Relaxed structures from a DFT study of these cases:
- P on Si's site with added H near the interface of HfO2/SiO2 on Si0.75Ge0.25(001) strained to Si
- P on Si's site near the interface of HfO2/SiO2 on Si0.75Ge0.25(001) strained to Si

They can include metastable forms and reference structures, such as a clean host or a free molecule. Learned potentials proposed many of the starting structures, and made any amorphous part.

A periodic cell (Ge22H5Hf33O130PSi99), relaxed in r2SCAN:
290
Lattice="10.8885 0 0 0 10.8885 0 1.0626 -0.3853 38.1647" pbc="T T T"
O 2.894 2.68 0.073
O 8.371 8.051 0.137
Si 4.082 3.798 0.231
Si 9.515 9.208 0.216
Si 1.632 1.681 0.322
Si 2.037 6.994 0.29
Si 4.125 9.313 0.288
Si 7.249 6.912 0.415
Si 7.539 1.737 0.479
Si 9.188 3.499 0.489
Si 0.293 8.072 1.506
Ge 2.872 10.869 1.538
Si 8.549 -0.017 1.635
Si 5.721 2.706 1.61
Si 3.103 5.433 1.638
Ge 5.639 8.108 1.646
Ge 8.35 5.314 1.738
Ge 0.114 2.68 1.77
Si 4.348 1.294 2.938
Ge 1.61 4.128 3.004
Si 9.863 6.709 2.965
Si 1.582 9.438 2.978
Ge 7.075 9.536 2.98
Si 6.973 4.006 3.14
Si 4.392 6.714 3.108
Si 9.819 1.208 3.173
Si 5.67 -0.04 4.38
Si 8.405 2.625 4.43
Ge 2.99 2.651 4.361
Si 0.258 5.423 4.44
Si 2.979 8.103 4.37
Ge 8.46 8.078 4.353
Si 5.707 5.381 4.518
Si 0.314 10.758 4.471
Si 1.652 1.276 5.806
Si 7.045 1.276 5.761
Si 4.325 4.007 5.794
Si 9.8 3.999 5.782
Si 7.103 6.738 5.826
Si 1.642 6.753 5.759
Si 4.357 9.446 5.767
Si 9.807 9.427 5.781
Ge 8.427 10.799 7.149
Si 3.033 -0.068 7.153
Si 0.275 2.635 7.17
Ge 5.68 2.617 7.154
Ge 2.973 5.374 7.178
Si 8.481 5.381 7.165
Ge 0.264 8.056 7.163
Si 5.726 8.098 7.181
Si 9.814 1.268 8.548
Ge 7.072 4.032 8.533
Ge 1.636 9.477 8.548
Si 4.377 1.225 8.574
Si 1.628 3.975 8.571
Si 4.371 6.728 8.559
Si 9.835 6.683 8.582
Si 7.108 9.418 8.576
Si 11.122 -0.099 9.948
Si 3.025 2.612 9.896
Ge 8.431 2.615 9.944
Si 5.705 5.378 9.935
Si 8.514 8.079 9.93
Si 5.769 10.779 9.945
Si 0.3 5.336 9.963
Ge 2.998 8.079 9.975
Si 1.646 1.248 11.214
Si 7.113 6.743 11.227
Si 4.373 3.967 11.29
Si 9.791 4.006 11.29
Si 4.41 9.455 11.31
Si 7.077 1.242 11.369
Si 1.592 6.73 11.379
Si 9.825 9.423 11.409
Ge 3.032 -0.06 12.641
Ge 11.14 2.562 12.578
Si 3.053 5.386 12.613
Si 5.738 2.627 12.723
Ge 8.411 5.379 12.666
Ge 5.798 8.075 12.679
Si 8.434 -0.101 12.762
Si 11.173 8.061 12.858
P 4.864 6.175 13.706
Ge 1.617 4.04 13.904
Si 9.927 1.122 14.099
Si 4.364 1.311 14.101
Si 7.21 3.874 14.064
Si 1.906 9.318 14.113
Si 9.657 6.737 14.184
Ge 7.06 9.511 14.285
H 6.519 4.529 15.2
Si 0.722 0.026 15.35
Si 2.702 2.478 15.25
Si 8.85 2.772 15.338
Si 10.933 5.128 15.27
Si 5.211 10.516 15.492
O 1.674 1.301 15.732
Si 8.077 7.833 15.665
O 9.934 3.926 15.84
Si 5.004 6.863 15.843
Si 3.53 8.78 15.849
O 6.627 7.125 16.01
H 0.833 5.75 16.356
O 3.058 3.288 16.613
O 8.116 2.187 16.688
H 5.702 0.147 16.802
O 11.225 10.285 16.817
O 4.72 5.756 16.999
O 8.806 8.064 17.126
O 2.597 8.886 17.219
O 6.398 3.809 17.805
Si 1.228 9.452 17.9
Si 7.715 2.877 18.103
Si 2.545 3.38 18.146
O 9.996 5.939 18.124
O 1.013 3.974 18.239
Si 5.185 4.814 18.233
Si 9.72 7.516 18.361
O 11.154 8.26 18.415
O 9.112 3.559 18.63
O 2.618 1.9 18.775
O 3.777 4.22 18.822
Si 10.44 4.515 18.787
O 7.176 1.8 19.178
O 1.701 10.34 19.156
O 5.871 5.663 19.432
Si 1.966 0.893 19.843
O 8.925 7.769 19.782
O 6.573 10.273 20.146
O 11.404 1.548 20.189
Si 7.396 0.782 20.415
O 10.658 4.784 20.357
O 9.014 0.539 20.493
Si 6.307 5.33 20.956
O 2.867 0.727 21.162
Si 10.254 1.227 21.248
O 7.763 4.706 21.252
Si 9.141 8.109 21.359
Hf 5.935 8.977 21.468
O 5.213 4.298 21.602
O 6.297 6.82 21.631
O 10.313 9.089 21.659
O 3.181 5.895 21.795
O 6.993 1.359 21.86
Hf 9.659 4.611 21.984
O 9.9 2.577 22.141
O 4.088 8.377 22.055
O 7.799 8.705 22.18
O 9.286 6.725 22.258
O 1.49 7.854 22.268
O 2.793 3.276 22.382
Si 3.82 4.512 22.359
O 10.824 0.396 22.521
Si 2.943 7.321 22.506
O 5.296 10.429 22.751
Hf 3.122 1.184 23.071
O 11.235 4.94 23.306
Hf 11.495 9.367 23.251
Hf 7.507 6.764 23.457
O 2.49 10.087 23.508
Hf 6.473 0.979 23.751
O 4.862 2.131 23.833
O 1.481 1.921 23.888
O 6.4 5.154 23.938
O 3.754 4.784 24.003
O 8.789 4.957 24.096
Hf 10.334 1.653 24.158
O 8.304 2.079 24.211
O 3.257 7.34 24.187
O 5.81 7.734 24.19
Hf 1.794 3.933 24.335
Hf 4.361 9.304 24.275
O 11.377 7.924 24.769
O 10.57 -0.192 24.902
Hf 10.348 6.124 24.884
O 8.643 7.521 24.951
O 6.16 10.22 25.047
Hf 7.423 3.723 25.129
Hf 4.973 6.05 25.129
O 3.671 0.477 25.274
O 10.937 3.199 25.433
O 1.306 5.587 25.628
O 6.502 1.738 25.795
O 2.667 3.099 26.044
O 5.536 4.148 26.01
Hf 2.065 7.42 26.112
Hf 4.536 2.32 26.163
O 3.646 8.841 26.175
O 6.631 6.322 26.486
O 3.675 6.117 26.66
O 8.544 9.791 26.694
O 9.727 6.07 26.773
Hf 6.727 -0.231 26.924
Hf 10.441 10.495 26.933
O 1.408 0.849 27.025
O 7.94 3.797 27.034
Hf 8.222 7.626 26.953
O 1.179 9.175 27.019
Hf 2.953 10.515 27.065
O 9.879 1.534 27.154
Hf 0.893 2.785 27.296
O 4.715 0.707 27.576
O 6.429 8.813 27.738
Hf 6.42 4.884 27.987
O 4.968 3.282 28.234
O 1.822 6.982 28.21
O 9.853 7.972 28.253
O 7.298 1.082 28.378
O 10.344 3.966 28.362
Hf 8.82 2.542 28.518
O 2.248 3.83 28.465
Hf 3.197 5.603 28.621
O 7.921 6.155 28.697
Hf 9.859 5.893 28.926
O 5.124 6.295 28.991
O 2.693 9.731 29.024
O 10.548 10.396 29.028
Hf 11.609 8.566 29.143
Hf 5.618 1.742 29.4
O 0.89 1.918 29.506
Hf 5.716 8.258 29.55
O 7.216 3.471 29.552
O 5.394 10.44 29.888
O 3.697 1.485 30.044
Hf 2.348 2.974 30.347
O 11.022 6.951 30.281
O 9.237 1.93 30.418
O 2.917 5.104 30.528
O 7.316 8.14 30.548
Hf 10.854 0.538 30.738
Hf 3.554 10.338 30.671
O 9.478 4.688 30.904
O 4.327 8.415 31.013
O 11.727 9.385 31.049
O 5.795 2.523 31.391
Hf 7.874 3.261 31.54
O 1.914 0.857 31.756
O 1.019 3.71 31.771
Si 10.533 4.503 32.105
Si 7.662 8.402 32.105
O 3.45 3.367 32.244
O 7.039 4.946 32.234
Hf 11.119 7.869 32.301
O 9.838 0.127 32.422
O 2.345 7.207 32.418
O 9.126 7.853 32.377
O 7.423 9.962 32.423
Hf 2.465 5.18 32.603
Si 4.791 2.598 32.679
O 7.749 1.713 32.766
O 11.188 5.809 32.783
O 3.183 9.828 32.834
O 6.455 7.605 32.947
O 4.234 1.108 33.044
Si 8.359 0.256 33.053
Si 2.721 0.468 33.138
O 4.692 5.939 33.097
Hf 4.013 7.937 33.116
O 9.741 3.56 33.203
Si 6.339 5.943 33.261
O 5.414 3.308 34.009
O 11.172 8.701 34.102
O 1.906 0.752 34.465
O 2.415 5.162 34.562
O 8.22 0.043 34.672
O 7.159 5.827 34.668
Si 9.965 3.401 34.865
O 3.383 7.58 34.971
O 11.492 2.852 35.21
O 8.775 2.47 35.405
O 9.621 4.88 35.407
O 9.241 7.437 35.408
O 3.47 2.521 35.486
Si 5.098 2.772 35.535
Si 10.743 8.1 35.529
Si 1.942 1.931 35.589
Si 8.474 6.026 35.618
Si 2.419 6.404 35.595
Si 7.788 1.206 35.705
O 6.177 1.538 35.664
O 11.8 6.927 35.879
O 5.448 3.755 36.79
O 10.823 9.164 36.785
O 1.866 1.225 37.047
O 2.843 5.816 37.054
O 7.878 5.924 37.125
O 8.131 0.72 37.198
H 5.849 9.498 37.249
H 10.747 3.558 37.337
O 4.081 7.824 37.97

A periodic cell (Ge22H5Hf33O130PSi99), relaxed in r2SCAN:
290
Lattice="10.8885 0 0 0 10.8885 0 1.0626 -0.3853 38.1647" pbc="T T T"
O 2.885 2.677 0.064
O 8.361 8.048 0.13
Si 4.073 3.793 0.233
Si 9.506 9.204 0.221
Si 1.623 1.677 0.322
Si 2.027 6.991 0.295
Si 4.113 9.31 0.294
Si 7.24 6.909 0.417
Si 7.529 1.733 0.483
Si 9.176 3.496 0.492
Si 0.281 8.067 1.512
Ge 2.86 10.866 1.544
Si 5.709 2.7 1.615
Si 3.092 5.428 1.641
Ge 5.629 8.103 1.649
Si 8.536 10.867 1.639
Ge 8.338 5.31 1.742
Ge 0.103 2.675 1.77
Si 4.335 1.29 2.945
Ge 1.598 4.123 3.009
Si 9.851 6.704 2.972
Si 1.569 9.435 2.985
Ge 7.063 9.531 2.987
Si 6.961 4.001 3.146
Si 4.38 6.709 3.112
Si 9.808 1.204 3.176
Si 5.657 -0.044 4.388
Ge 2.976 2.647 4.369
Si 8.394 2.619 4.437
Si 0.244 5.418 4.447
Si 2.966 8.099 4.376
Ge 8.446 8.072 4.362
Si 5.694 5.376 4.524
Si 0.3 10.755 4.479
Si 1.638 1.273 5.817
Si 7.032 1.271 5.771
Si 4.311 4.004 5.802
Si 9.786 3.995 5.793
Si 1.627 6.749 5.765
Si 7.086 6.733 5.834
Si 4.343 9.442 5.776
Si 9.791 9.424 5.789
Si 3.019 -0.071 7.164
Si 0.263 2.632 7.184
Ge 5.666 2.613 7.164
Ge 2.958 5.371 7.185
Si 8.463 5.375 7.175
Ge 0.248 8.052 7.17
Si 5.711 8.094 7.191
Ge 8.411 10.792 7.161
Ge 7.056 4.024 8.549
Si 4.367 1.219 8.587
Si 9.8 1.261 8.558
Si 1.62 3.975 8.584
Si 4.356 6.722 8.572
Si 9.818 6.678 8.588
Si 7.09 9.411 8.592
Ge 1.62 9.474 8.556
Si 3.022 2.612 9.911
Si 8.498 8.071 9.944
Ge 8.414 2.601 9.957
Si 0.279 5.332 9.967
Si 5.687 5.373 9.952
Ge 2.98 8.077 9.986
Si 5.764 10.782 9.964
Si 11.106 10.784 9.96
Si 1.63 1.251 11.218
Si 7.119 6.713 11.245
Si 4.384 3.944 11.318
Si 9.76 4.013 11.291
Si 4.389 9.462 11.318
Si 7.053 1.254 11.406
Si 1.553 6.742 11.384
Si 9.8 9.424 11.423
Ge 3.023 -0.041 12.647
Ge 11.101 2.552 12.567
Si 3.019 5.38 12.585
Ge 8.347 5.298 12.701
Ge 5.791 8.073 12.666
Si 8.422 -0.099 12.79
Si 5.8 2.681 12.792
Si 11.131 8.064 12.876
P 4.912 6.085 13.64
Ge 1.573 4.048 13.879
Si 9.89 1.161 14.127
Si 4.375 1.328 14.098
Si 1.862 9.354 14.104
Si 9.598 6.712 14.169
Si 7.032 4.053 14.275
Ge 7.038 9.488 14.308
Si 2.692 2.501 15.21
Si 8.762 2.841 15.307
Si 10.889 5.127 15.262
Si 0.71 0.082 15.362
Si 5.185 10.512 15.5
Si 4.997 6.889 15.703
Si 8.031 7.779 15.682
O 1.677 1.351 15.781
Si 3.485 8.791 15.812
O 9.911 3.93 15.862
O 6.565 7.087 16.123
H 0.809 5.75 16.34
H 3.975 4.886 16.497
O 3.06 3.401 16.579
O 8.134 2.16 16.691
H 5.661 0.114 16.828
O 11.237 10.312 16.83
O 4.65 5.534 16.861
O 8.771 8.035 17.137
O 2.576 8.832 17.206
O 6.431 3.765 17.86
Si 1.222 9.438 17.886
Si 7.767 2.821 18.108
Si 2.527 3.355 18.131
O 9.988 5.928 18.141
O 1.022 3.97 18.248
Si 5.225 4.719 18.295
Si 9.703 7.508 18.36
O 11.132 8.261 18.405
O 2.625 1.862 18.702
O 9.14 3.525 18.657
O 3.784 4.179 18.817
Si 10.443 4.51 18.794
O 7.203 1.761 19.184
O 1.727 10.308 19.151
O 5.844 5.704 19.397
Si 1.989 0.869 19.811
O 8.919 7.766 19.789
O 6.598 10.248 20.146
O 11.435 1.54 20.165
Si 7.433 0.747 20.417
O 10.681 4.783 20.361
O 9.052 0.512 20.48
Si 6.32 5.352 20.934
O 2.907 0.743 21.123
Si 10.285 1.22 21.228
O 7.771 4.711 21.19
Si 9.143 8.105 21.362
Hf 5.942 8.98 21.481
O 5.219 4.315 21.557
O 6.31 6.83 21.609
O 10.313 9.085 21.667
O 3.19 5.901 21.779
O 7.036 1.326 21.862
Hf 9.662 4.606 21.975
O 4.091 8.38 22.033
O 9.913 2.569 22.114
O 7.807 8.702 22.196
Si 3.833 4.518 22.34
O 9.286 6.717 22.252
O 1.495 7.852 22.261
O 2.814 3.277 22.356
O 10.863 0.398 22.503
Si 2.951 7.326 22.495
O 5.287 10.443 22.75
Hf 3.145 1.183 23.043
Hf 11.505 9.367 23.247
O 11.239 4.928 23.294
Hf 7.518 6.776 23.463
O 2.503 10.093 23.488
Hf 6.488 0.975 23.752
O 4.877 2.132 23.817
O 1.504 1.922 23.868
O 6.408 5.159 23.917
O 3.768 4.787 23.982
Hf 10.353 1.655 24.139
O 8.795 4.958 24.085
O 8.322 2.086 24.202
O 3.266 7.346 24.176
O 5.814 7.742 24.172
Hf 1.809 3.93 24.322
Hf 4.362 9.316 24.278
O 11.386 7.923 24.764
O 10.579 -0.187 24.888
Hf 10.359 6.121 24.877
O 8.657 7.524 24.948
O 6.177 10.217 25.041
Hf 7.432 3.724 25.12
Hf 4.982 6.052 25.117
O 3.69 0.468 25.265
O 10.954 3.192 25.419
O 1.319 5.584 25.612
O 6.515 1.739 25.785
O 2.681 3.099 26.03
O 5.544 4.149 25.993
Hf 2.074 7.418 26.107
Hf 4.547 2.32 26.157
O 3.654 8.839 26.173
O 6.643 6.321 26.468
O 3.684 6.115 26.647
O 8.557 9.791 26.689
O 9.742 6.07 26.764
Hf 6.739 -0.233 26.922
Hf 10.453 10.5 26.926
O 1.422 0.85 27.012
O 7.95 3.799 27.022
Hf 8.234 7.625 26.952
O 1.188 9.175 27.012
Hf 2.964 10.514 27.065
O 9.892 1.536 27.152
Hf 0.903 2.785 27.29
O 4.728 0.704 27.568
O 6.441 8.812 27.732
Hf 6.431 4.884 27.976
O 4.983 3.278 28.217
O 1.832 6.982 28.2
O 9.861 7.969 28.25
O 7.31 1.084 28.37
O 10.356 3.969 28.352
Hf 8.831 2.544 28.514
O 2.263 3.827 28.454
Hf 3.206 5.602 28.615
O 7.93 6.156 28.683
Hf 9.87 5.891 28.925
O 5.134 6.294 28.979
O 2.702 9.734 29.021
O 10.558 10.396 29.018
Hf 11.618 8.566 29.139
Hf 5.628 1.744 29.395
O 0.898 1.918 29.494
O 7.225 3.475 29.543
Hf 5.721 8.258 29.546
O 5.405 10.443 29.882
O 3.706 1.487 30.032
Hf 2.354 2.975 30.341
O 11.035 6.948 30.273
O 9.247 1.933 30.41
O 2.922 5.104 30.518
O 7.321 8.135 30.542
Hf 10.861 0.538 30.732
Hf 3.566 10.341 30.669
O 9.485 4.691 30.893
O 4.333 8.417 31.005
O 11.727 9.385 31.043
O 5.8 2.528 31.383
Hf 7.881 3.264 31.537
O 1.92 0.858 31.745
O 1.023 3.71 31.763
Si 10.538 4.505 32.099
Si 7.668 8.398 32.1
O 3.455 3.368 32.235
O 7.042 4.947 32.227
Hf 11.124 7.871 32.303
O 9.842 0.129 32.413
O 2.351 7.208 32.412
O 9.132 7.848 32.366
O 7.431 9.959 32.414
Hf 2.471 5.181 32.601
Si 4.796 2.6 32.673
O 7.752 1.71 32.751
O 11.194 5.81 32.776
O 3.186 9.829 32.825
O 6.459 7.604 32.942
Si 8.363 0.254 33.048
O 4.239 1.106 33.027
Si 2.724 0.47 33.13
O 4.694 5.94 33.089
Hf 4.016 7.937 33.118
O 9.741 3.562 33.193
Si 6.342 5.941 33.258
O 5.415 3.308 34.004
O 11.168 8.703 34.099
O 1.907 0.753 34.454
O 2.42 5.163 34.556
O 8.221 0.044 34.664
O 7.159 5.824 34.664
Si 9.964 3.401 34.859
O 3.385 7.578 34.966
O 11.492 2.852 35.198
O 8.773 2.469 35.39
O 9.62 4.88 35.397
O 9.239 7.436 35.4
O 3.47 2.518 35.474
Si 5.098 2.77 35.533
Si 10.739 8.1 35.529
Si 1.941 1.929 35.585
Si 8.472 6.024 35.618
Si 2.419 6.403 35.595
Si 7.788 1.205 35.702
O 6.177 1.535 35.652
O 11.798 6.926 35.865
O 5.445 3.749 36.789
O 10.82 9.159 36.786
O 1.862 1.224 37.039
O 2.837 5.815 37.052
O 7.876 5.921 37.122
O 8.13 0.722 37.193
H 10.727 3.549 37.335
H 5.836 9.495 37.254
O 4.069 7.822 37.97

A periodic cell (Ge22H5Hf33O130PSi99, charge +2), relaxed in HSE06:
290
Lattice="10.8885 0 0 0 10.8885 0 1.0626 -0.3853 38.1647" pbc="T T T"
O 2.911 2.665 0.108
Si 4.097 3.78 0.214
O 8.387 8.044 0.173
Si 9.533 9.194 0.201
Si 1.65 1.662 0.309
Si 2.059 6.985 0.269
Si 4.146 9.302 0.266
Si 7.266 6.901 0.399
Si 7.554 1.722 0.466
Si 9.201 3.478 0.478
Si 0.314 8.06 1.482
Ge 2.891 10.856 1.517
Si 5.738 2.694 1.593
Si 3.128 5.423 1.615
Ge 5.654 8.091 1.629
Si 8.571 10.86 1.616
Ge 8.368 5.298 1.719
Ge 0.126 2.661 1.755
Si 4.368 1.277 2.908
Si 9.889 6.695 2.93
Si 1.597 9.426 2.948
Ge 1.628 4.118 2.97
Ge 7.093 9.523 2.95
Si 6.987 3.993 3.112
Si 4.414 6.691 3.09
Si 9.833 1.192 3.155
Ge 3.007 2.636 4.322
Si 2.996 8.092 4.325
Ge 8.484 8.062 4.313
Si 5.686 10.834 4.344
Si 8.418 2.618 4.392
Si 0.276 5.411 4.404
Si 0.334 10.742 4.442
Si 5.734 5.361 4.5
Si 7.058 1.265 5.712
Si 9.816 3.989 5.733
Si 1.664 6.745 5.707
Si 4.372 9.426 5.718
Si 9.823 9.414 5.744
Si 1.672 1.261 5.768
Si 4.347 3.979 5.758
Si 7.141 6.719 5.791
Si 0.286 2.628 7.108
Ge 5.69 2.576 7.123
Ge 2.998 5.368 7.115
Si 8.522 5.366 7.137
Ge 0.29 8.043 7.115
Si 5.752 8.082 7.115
Si 3.05 10.795 7.105
Ge 8.439 10.799 7.096
Si 4.379 1.179 8.544
Si 9.832 1.266 8.486
Si 1.635 3.982 8.486
Ge 7.095 4.002 8.474
Si 4.41 6.712 8.49
Si 9.878 6.683 8.549
Si 7.098 9.426 8.505
Ge 1.653 9.464 8.51
Si 2.995 2.593 9.79
Si 8.529 8.118 9.826
Si 11.135 -0.091 9.887
Ge 8.446 2.591 9.9
Si 0.374 5.347 9.927
Si 5.721 5.343 9.865
Ge 3.056 8.06 9.911
Si 5.757 10.718 9.937
Si 1.662 1.248 11.15
Si 7.182 6.724 11.085
Si 4.388 3.875 11.164
Si 9.864 3.983 11.195
Si 7.094 1.182 11.313
Si 9.828 9.429 11.318
Si 1.748 6.697 11.356
Si 4.416 9.372 11.352
Ge 11.15 2.558 12.532
Ge 8.489 5.403 12.513
Ge 3.033 -0.029 12.6
Si 5.715 2.563 12.613
Si 3.164 5.237 12.61
Ge 5.881 7.905 12.664
Si 0.365 8.109 12.678
Si 8.427 10.751 12.738
Si 6.911 4.184 13.803
P 5.126 5.876 13.768
Ge 1.608 4.018 13.903
Si 9.681 1.371 14.031
Si 9.818 6.784 13.993
Si 1.611 9.586 14.009
Si 4.344 1.327 14.091
Ge 6.977 9.464 14.28
Si 10.922 5.178 15.224
Si 11.312 0.254 15.343
Si 2.664 2.471 15.278
Si 8.543 3.071 15.277
Si 8.526 8.078 15.492
Si 5.125 10.489 15.478
O 1.583 1.333 15.721
O 9.73 4.125 15.683
Si 3.151 9.076 15.724
O 3.591 7.505 15.789
Si 4.942 6.644 15.853
H 6.148 7.501 16.047
H 0.754 5.766 16.363
O 7.994 2.314 16.595
O 3.043 3.268 16.627
H 5.628 0.059 16.801
O 10.917 10.443 16.773
O 4.925 5.558 16.994
O 8.746 7.942 17.07
O 2.391 9.327 17.129
Si 0.986 9.665 17.868
O 6.373 3.689 17.977
Si 7.728 2.812 18.137
Si 2.512 3.371 18.165
O 0.991 3.985 18.2
O 10.004 5.926 18.153
O 11.06 8.327 18.253
Si 5.197 4.723 18.356
Si 9.699 7.485 18.387
O 9.134 3.518 18.564
O 2.563 1.891 18.772
O 3.73 4.219 18.84
Si 10.434 4.488 18.822
O 7.282 1.622 19.1
O 1.4 10.459 19.178
O 5.851 5.65 19.484
O 8.915 7.791 19.769
Si 1.878 0.952 19.893
O 6.606 10.184 20.135
O 11.375 1.693 20.268
Si 7.435 0.68 20.418
O 10.638 4.733 20.374
O 9.058 0.49 20.515
Si 6.314 5.306 21.012
O 2.818 0.705 21.151
O 7.76 4.652 21.235
Si 10.24 1.238 21.303
Si 9.127 8.099 21.378
Hf 5.923 8.941 21.504
O 5.202 4.28 21.62
O 6.323 6.799 21.654
O 10.316 9.052 21.665
O 6.997 1.297 21.826
O 3.17 5.87 21.809
Hf 9.644 4.593 22.035
O 4.078 8.339 21.997
O 9.855 2.561 22.2
O 9.251 6.696 22.225
O 7.804 8.693 22.2
O 1.49 7.835 22.274
O 2.792 3.256 22.395
Si 3.81 4.495 22.383
O 10.825 0.38 22.539
Si 2.942 7.306 22.506
O 5.281 10.405 22.755
Hf 3.106 1.164 23.084
O 11.225 4.924 23.32
Hf 11.498 9.344 23.265
Hf 7.514 6.773 23.498
O 2.495 10.063 23.5
Hf 6.468 0.963 23.745
O 4.849 2.098 23.816
O 1.47 1.907 23.894
O 6.406 5.154 23.941
O 3.75 4.771 24.017
O 8.787 4.952 24.095
Hf 10.331 1.631 24.203
O 8.292 2.058 24.219
O 3.271 7.34 24.181
O 5.809 7.736 24.185
Hf 4.353 9.308 24.304
Hf 1.789 3.916 24.357
O 11.387 7.899 24.777
O 10.575 -0.22 24.91
Hf 10.355 6.101 24.916
O 8.671 7.507 24.968
O 6.163 10.22 25.044
Hf 7.412 3.706 25.139
Hf 4.976 6.039 25.136
O 3.666 0.451 25.272
O 10.94 3.188 25.445
O 1.314 5.571 25.635
O 6.488 1.735 25.778
O 2.662 3.075 26.049
O 5.532 4.138 26.009
Hf 2.073 7.405 26.123
Hf 4.535 2.309 26.17
O 3.644 8.832 26.186
O 6.64 6.304 26.478
O 3.679 6.112 26.662
O 8.546 9.772 26.701
O 9.73 6.048 26.792
Hf 6.73 -0.252 26.927
Hf 10.443 10.478 26.947
O 1.405 0.83 27.03
O 7.934 3.78 27.035
Hf 8.228 7.61 26.975
O 1.182 9.158 27.027
O 9.88 1.518 27.145
Hf 2.946 10.5 27.083
Hf 0.893 2.765 27.318
O 4.716 0.695 27.568
O 6.442 8.796 27.741
Hf 6.426 4.872 27.992
O 4.978 3.265 28.229
O 1.831 6.968 28.211
O 9.858 7.948 28.262
O 7.294 1.068 28.366
O 10.338 3.944 28.37
Hf 8.816 2.521 28.516
O 2.252 3.813 28.471
Hf 3.201 5.587 28.625
O 7.921 6.145 28.697
Hf 9.859 5.872 28.938
O 5.125 6.281 28.989
O 2.695 9.716 29.032
O 10.554 10.375 29.028
Hf 11.614 8.546 29.145
Hf 5.619 1.722 29.395
O 0.895 1.901 29.512
O 7.222 3.452 29.551
Hf 5.728 8.246 29.556
O 5.394 10.42 29.872
O 3.706 1.468 30.047
O 11.028 6.931 30.282
O 9.231 1.903 30.41
Hf 2.354 2.958 30.351
O 2.918 5.081 30.526
O 7.326 8.139 30.555
Hf 10.855 0.517 30.738
Hf 3.564 10.324 30.674
O 9.491 4.654 30.925
O 4.344 8.409 31.02
O 11.72 9.364 31.047
O 5.812 2.488 31.393
Hf 7.882 3.238 31.54
O 1.923 0.831 31.757
O 1.039 3.691 31.782
Si 10.553 4.478 32.119
Si 7.678 8.391 32.108
O 3.472 3.356 32.233
O 7.049 4.92 32.245
Hf 11.127 7.845 32.295
O 9.848 0.114 32.423
O 2.365 7.19 32.421
O 9.139 7.842 32.379
O 7.437 9.947 32.438
Hf 2.483 5.166 32.599
Si 4.8 2.575 32.671
O 7.772 1.702 32.78
O 11.209 5.789 32.779
O 3.198 9.814 32.834
O 6.475 7.588 32.946
O 4.235 1.094 33.045
Si 8.374 0.241 33.056
Si 2.728 0.448 33.136
O 4.714 5.931 33.106
Hf 4.032 7.922 33.114
O 9.777 3.539 33.227
Si 6.359 5.93 33.26
O 5.418 3.278 34.007
O 11.189 8.672 34.102
O 1.918 0.738 34.464
O 2.427 5.154 34.562
O 8.24 0.026 34.676
O 7.183 5.817 34.667
Si 9.989 3.38 34.878
O 3.407 7.57 34.976
O 11.513 2.834 35.242
O 8.81 2.444 35.429
O 9.632 4.851 35.43
O 9.27 7.411 35.425
O 3.49 2.488 35.507
Si 5.114 2.742 35.524
Si 10.768 8.078 35.524
Si 1.96 1.907 35.588
Si 8.494 6.006 35.612
Si 2.443 6.396 35.584
Si 7.81 1.189 35.7
O 6.201 1.523 35.669
O 11.832 6.925 35.903
O 5.459 3.724 36.788
O 10.834 9.147 36.784
O 1.889 1.196 37.048
O 2.869 5.804 37.047
O 7.892 5.918 37.122
O 8.136 0.703 37.203
H 5.878 9.487 37.236
H 10.772 3.546 37.339
O 4.095 7.822 37.972
